1. Pu2Cs3Br9 (P-3m1): r²SCAN+rVV10 density-of-states mass of conduction electrons 19 m_e, effective DOS Nc (T = 300 K) 2.1e+21 cm⁻³, energy difference from the first conduction band to the next with the same spin 0.00 eV, hole density-of-states effective mass 25 m_e, valence band effective density of states Nv at 300 K 3.2e+21 cm⁻³, ΔE to next VB (same spin) 0.00 eV
2. TaTiN (Pnma): r2SCAN EFG Vzz (Ti) -3.88 ×10²¹ V/m², (Vxx − Vyy)/Vzz at the Ti site 0.53, absolute value of eQV_zz/h at the titanium nucleus 23.2 MHz, frequency of the uppermost Ti NQR line 4.82 MHz, EFG Vzz (Ta) 12.1 ×10²¹ V/m², (Vxx − Vyy)/Vzz at the Ta site 0.34